Simulation summary

Formula, Space group, System, Functional, Remark, Result, experiment
rhombohedral Cs₃K₂NaP₃H₃, R3, -, r²SCAN, -, CBM effective mass 0.37 m_e, -
Ta3VCu2, Amm2, -, PET-OMAD-S (machine-learned potential), -, Debye temperature from elastic constants 255.8 K, -
Sc6PAs5, C2/m, "(010) surface, 11.4 Å film", HSE, -, DOS within ~0.2 eV of E_F 0.128 states/eV per atom, -
tetragonal Ba₂InO₃Cl (1 0 0), P4/nmm, 4.2-Å-thick slab, HISS, -, conduction band minimum below the vacuum level 2.56 eV, -
tetragonal AuCu₃Al₂ (0 0 1), I4₁/amd, 17.2-Å-thick slab, GGA-PBEsol, -, surface energy per unit area 1.84 J/m2, -
hexagonal Au₂SnBi (11-20), P-6m2, 4.5-Å-thick slab, HSE, doubtful: it includes the strain energy of another functional's geometry, surface energy per unit area 0.48 J/m2, -
monoclinic ordered GaP₀.₈Sb₀.₂, Cm, "neutral antimony antisite on the gallium site (site 4 of 5), 30-atom cell, μ_i = μ_i(pure element)", MACE-MPA-0 (machine-learned potential), -, E_form 1.71 eV, -
Ta2W2O11, R-3m, "Zr substituting for Ta, 1 in 4", r2SCAN+D3(BJ), -, net spin magnetization integrated over the cell 1 Bohr magnetons; highest spin magnetic moment among all atomic sites 0.267 Bohr magnetons, -
hexagonal Sr₅Bi₃, P6₃/mcm, "yttrium atom occupying a strontium lattice site (3-fold site), 1 of 20 replaced", GGA-PBEsol, -, substitutional energy 0.64 eV, -
orthorhombic perovskite CaZrO₃, -, "potassium atom occupying a zirconium lattice site, 1 of 8 replaced", r2SCAN+D3(BJ)-ATM, -, net spin magnetization integrated over the cell 3 Bohr magnetons; highest spin magnetic moment among all atomic sites 0.674 Bohr magnetons, -
SnGe5, P21/m, -, GGA-PBEsol, -, DOS within ~0.4 eV of E_F 0.069 states/eV per atom, -
orthorhombic In₂AlNP₂ (0 1 0), Imm2, 3.9-Å-thick slab, HISS, -, calculated direct band gap 1.663 eV, -
tetragonal Ti₅RhSb₂ (1 0 1), I4/mcm, 11.5-Å-thick slab, r2SCAN+SOC, -, work function Φ 3.82 eV, -
RhCuSe4, P2/m, "(100) surface, 4.8 Å film", HSE, -, work function Φ 5.65 eV, -
rhombohedral NiSnO₃ (0001), R-3, 9.2-Å-thick slab, WC, -, highest spin magnetic moment among all atomic sites 1.542 Bohr magnetons, -
hexagonal Ta₂PtAl₃ (10-10), P6₃/mmc, 4.5-Å-thick slab, GGA-PBEsol, -, surface energy per unit area 2.29 J/m2, -
trigonal InSb, P3m1, -, r2SCAN+D3(BJ)-ATM, -, calculated electronic gap between occupied and empty levels 0.059 eV, -
hexagonal ordered ZrBr₁.₅Cl₁.₅, P-62m, -, HSE06+D3(BJ), doubtful: the cell isn't fully relaxed, calculated maximum gap around the Fermi energy 1.720 eV; calculated electronic gap between occupied and empty levels 1.010 eV, -
γ-InSe, R3m, "manganese atom occupying an indium lattice site (site 2 of 2), 1 of 14 replaced", rVV10, "doubtful: the moment doesn't fit the electron count, so bands are partly filled on this k-mesh", calculated electronic gap between occupied and empty levels 0.000 eV, -
Ta5Nb3C8, R-3m, "O substituting for C (site 1 of 4), 12.5% O", PBEsol+DMFT, -, maximum long-time d-shell magnetic moment in the paramagnetic phase 0.099 Bohr magnetons; max. d-shell μ_inst 1.685 Bohr magnetons, -
orthorhombic PbS₂ (0 0 1), Pnnm, 10.9-Å-thick slab, WC, doubtful: it includes the strain energy of another functional's geometry, surface energy per unit area 0.30 J/m2, -
MgScGa, P63/mmc, -, HSE12s, -, DOS within ~0.2 eV of E_F 0.165 states/eV per atom, -
orthorhombic Mg₂LaY₂, Cmcm, -, GGA-PBEsol, without LO-TO splitting, highest-frequency Γ mode without LO–TO splitting 220 cm⁻¹, -
rhombohedral SnSb₂Te₄, R-3m, "chlorine atom occupying a tellurium lattice site (3-fold site), 1 of 16 replaced", HSE, -, calculated maximum gap around the Fermi energy 0.530 eV; calculated electronic gap between occupied and empty levels 0.000 eV, -
H-phase Ti₂AlN, -, "gallium atom occupying an aluminum lattice site, 1 of 8 replaced", OFR2, doubtful: it includes the strain energy of another functional's geometry, substitutional energy -0.09 eV, -
In6As5Sb, P-4m2, "Zn substituting for In (site 3 of 3), 8.33% Zn", HSE, -, calculated maximum gap around the Fermi energy 0.254 eV; calculated electronic gap between occupied and empty levels 0.000 eV, -
trigonal ordered Cd₀.₇₅Zn₀.₂₅S, P3m1, -, r²SCAN, -, unit cell dimension a 4.061 Å; lattice parameter c 26.78 Å, -
tetragonal TiMoN (1 1 0), I4₁md, 7.4-Å-thick slab, r²SCAN, -, mean nearest-neighbour distance 1.988 Å; z_max − z_min of the slab's atomic positions 6.032 Å; shortest interatomic distance 1.852 Å, -
orthorhombic La₂PtCu₃Al₄, C222, "lead atom occupying an aluminum lattice site (site 2 of 3), 1 of 12 replaced", r²SCAN, -, unit cell dimension a 6.099 Å; unit-cell parameter b 6.104 Å; lattice parameter c 10.34 Å; mean dopant-site bond length (CN = 4) 2.676 Å; per-atom volume change ΔV/V_0 1.966 %, -
orthorhombic ordered Ga₀.₂Al₀.₈P₀.₂As₀.₈, Imm2, -, GGA-PBEsol, -, formation energy from the elements -0.43 eV/atom, -
matlockite-type BaFI, -, -, r²SCAN, -, unit cell dimension a 4.671 Å; lattice parameter c 8.040 Å, "a = 4.654, c = 7.962 Å (PbFCl type, single crystal, X-ray diffraction)"
AlB6N7, C2, "neutral N vacancy (site 3 of 4), 56-atom cell, from the pure elements", mBEEF, doubtful: it includes the strain energy of another functional's geometry, E_form 7.69 eV, -